The (111) face of fcc nickel (10.2 Å thin film) was studied in DFT (PBE), where its net magnetization equals 0.64 μB/atom.
A neutral vacancy on the Si sublattice in chalcopyrite magnesium silicon diphosphide (32-site supercell) was studied in HSE06@PBE, where its calculated largest energy gap near the Fermi level equals 1.608 eV and its calculated electronic gap between occupied and empty levels equals 1.608 eV. Experiment gives undoped MgSiP2 (chalcopyrite, I-42d) a band gap of 2.03 eV.
The (11-20) surface of TiNiSi4 [R-3m] (7.3 Å film) was studied in DFT (PBE) (remark: doubtful: it includes the strain energy of another functional's geometry), where its surface energy σ equals 1.49 J/m^2.
Within SCAN, the (100) face of In2GaP3 [I-4m2] (10.1 Å thin film) (remark: doubtful: it includes the strain energy of another functional's geometry) is found to have a surface energy σ of 0.78 J/m^2.
Within DFT (PBE), Na2TaSbO6 [P21/c] is found to have an average nearest-neighbor distance around Ta (CN = 6) of 1.994 Å and an average nearest-neighbor distance around Sb (CN = 6) of 1.999 Å.
The (11-20) face of GaAlNP [P3m1] (5.2 Å thin film) was studied in DFT (PBEsol), where its nearest-neighbor distance averaged over all atoms equals 2.029 Å, its z_max − z_min of the slab's atomic positions equals 4.389 Å and its shortest interatomic distance d_min equals 1.809 Å.
Within DFT (PBE), TiTaSi4 [P21/m] is found to have a shortest interatomic distance d_min of 2.427 Å.
Neutral interstitial O in Ga2Al2GeO8 [C2/m] (39-atom supercell, elemental reference states) was studied in SevenNet-l3i5 (machine-learned potential), where its E_f equals 2.53 eV.